Computed values

Task: estimate the SevenNet-0 (machine-learned potential) result for tetragonal Nb5IrRh4 intermetallic (space group No. 123) (remark: without LO-TO splitting).
Answer: highest zone-center phonon 182 cm⁻¹

Task: estimate the r²SCAN result for a (100) slab of orthorhombic ZrPd2Cu intermetallic (space group No. 59) (9.1 Å thick film).
Answer: mean distance to the nearest neighbour 2.701 Å, distance between the film's outermost nuclei 6.873 Å and shortest distance between two atoms 2.689 Å

Q: What does r2SCAN+SOC give for a (100) slab of monoclinic technetium phosphide (Tc2P3) (space group No. 12) (15.3 Å thick film) (remark: doubtful: it includes the strain energy of another functional's geometry)?
A: The surface energy is 1.3 J/m².

Q: What does r2SCAN+SOC give for a tin substitutional on titanium (Sn_Ti) in Ti2InN MAX phase (sublattice concentration 1/16)?
A: The density of states within about 0.4 eV of the Fermi level is 0.490 states/eV per atom.

Task: estimate the PBEsol result for a sulfur substitutional on oxygen (S_O) (site 1 of 2) in orthorhombic barium strontium oxide (Ba2SrO3) (space group No. 70) (sublattice concentration 1/12).
Answer: substitution energy 1.6 eV

Task: estimate the LDA result for a (001) slab of orthorhombic NiCuAl intermetallic (space group No. 63) (7.6 Å thick film).
Answer: density of states within about 0.2 eV of the Fermi level 0.458 states/eV per atom

Q: What does r²SCAN give for monoclinic VIr2Te3Se3 (space group No. 8)?
A: The volume is 22 Å³ per atom.

Q: What does MACE-MPA-0 (machine-learned potential) give for monoclinic Sn4BiAsP (space group No. 11) (remark: doubtful: it relaxed to a cell whose proportions differ from the given one's by over 8%)?
A: The bulk modulus is 42 GPa.

Task: estimate the HSE06 result for monoclinic Ca4MgCdP2As2 (space group No. 8) (remark: doubtful: it includes the strain energy of another functional's geometry).
Answer: energy of mixing from Ca2MgPAs and Ca2CdPAs in the Cmc21 structure 0.337 meV/atom

Task: estimate the HSE06 result for the (010) surface of RuSbAs (space group P21/c) (16.1 Å film) (remark: doubtful: it includes the strain energy of another functional's geometry).
Answer: surface energy 1.3 J/m²

Q: What does PBEsol give for a carbon substitutional on nitrogen (C_N) (site 2 of 3) in monoclinic yttrium tungsten nitride (YWN3) (space group No. 6) (sublattice concentration 1/21)?
A: The substitution energy is 4.0 eV.

Task: estimate the PBEsol result for a bismuth substitutional on cadmium (Bi_Cd) (site 1 of 2) in monoclinic cadmium tin selenide (Cd4SnSe5) (space group No. 12) (sublattice concentration 1/12).
Answer: density of states within about 0.4 eV of the Fermi level 0.103 states/eV per atom

Q: What does r²SCAN give for a (100) slab of tetragonal strontium magnesium zinc germanide (SrMgZnGe2) (space group No. 119) (10.9 Å thick film)?
A: The surface energy is 0.9 J/m².

Task: estimate the HSE06 result for a (100)-cut slab of potassium sodium scandium fluoride (K2NaScF6) (around 12 angstroms thick, outermost fluorine swapped out for bromine).
Answer: ionization energy 8.1 eV

Q: What does r²SCAN give for a (100) slab of orthorhombic zirconium iridium arsenide (ZrIrAs) (space group No. 44) (4.1 Å thick film)?
A: The density of states within about 0.2 eV of the Fermi level is 0.808 states/eV per atom.

Q: What does PBEsol give for the neutral molybdenum vacancy (V_Mo) (site 1 of 3) in tetragonal Ta4WMo5 intermetallic (space group No. 123) (periodic cell with 40 atoms)?
A: The density of states within about 0.4 eV of the Fermi level is 0.653 states/eV per atom.

Q: What does HSEsol give for the neutral nitrogen vacancy (V_N) in tetragonal Mn6ZnGeN2 (space group No. 123) (periodic cell with 40 atoms)?
A: The net spin moment of the cell is 90.47 μB and the largest spin moment on one atom is 3.799 μB.

Task: estimate the PBEsol result for a (001) slab of triclinic ruthenium arsenide (RuAs3) (space group No. 2) (3.9 Å thick film).
Answer: surface energy 1.0 J/m²

Task: estimate the r2SCAN+rVV10 result for a chlorine substitutional on sulfur (Cl_S) (next to 3 Hf) in trigonal HfSn2S2Se4 (space group No. 156) (sublattice concentration 1/8) (remark: doubtful).
Answer: theoretical widest gap near the Fermi level 0.629 eV

Task: estimate the HSE06 result for a silicon substitutional on aluminum (Si_Al) in tetragonal Ga2AlNP2 (space group No. 119) (sublattice concentration 1/5).
Answer: theoretical widest gap near the Fermi level 1.249 eV and theoretical gap between filled and empty levels 0.000 eV

Q: What does MGGAC give for Pd2Ge (space group I4/mmm)?
A: The theoretical band gap is 0.0 eV.

Task: estimate the PBEsol result for monoclinic Sr2CaMgCu4P4 (space group No. 12) (remark: doubtful: it relaxed to a cell whose proportions differ from the given one's by over 8%).
Answer: density of states within about 0.4 eV of the Fermi level 0.142 states/eV per atom, highest zone-centre vibration of the computed cell 344.6 cm⁻¹ and energy of mixing from SrCaCu2P2 and SrMgCu2P2 in the P-3m1 structure 16.24 meV/atom

Q: What does r²SCAN give for a cobalt substitutional on aluminum (Co_Al) (4-fold site) in monoclinic magnesium indium aluminum oxide (Mg2InAl3O8) (space group No. 12) (sublattice concentration 1/6)?
A: The theoretical widest gap near the Fermi level is 0.855 eV and the theoretical gap between filled and empty levels is 0.565 eV.

Q: What does SCAN+rVV10 give for orthorhombic Ga3AlP3As (space group No. 25)?
A: The theoretical widest gap near the Fermi level is 1.643 eV and the theoretical gap between filled and empty levels is 1.643 eV.